First-principles data

At the LAK on r2SCAN geometries level, an O atom (bonded to 2 In and 1 Zn; 3.45 Å from the defect) at an O vacancy holding one H (charge +1; as H on metal; the missing O was bonded to 2 Ga and 2 Zn; nearest metals Zn at 1.7 Å, Ga at 1.7 Å, Ga at 2.3 Å, Zn at 2.6 Å and Zn at 3.6 Å) in amorphous-phase InGaZnO₄ (remark: such values missed their lab check; a learned potential made the glass) shows an electric quadrupole coupling constant C_Q of the O-17 nucleus of 3.80 MHz.